DFT results

Sr$_{2}$CdAsSb (Cmc2$_{1}$), +1.5% biaxial strain parallel to (010), zero out-of-plane strain; PET-OMat-S (machine-learned potential) (remark: without LO-TO splitting); top zone-centre optical mode 151 1/cm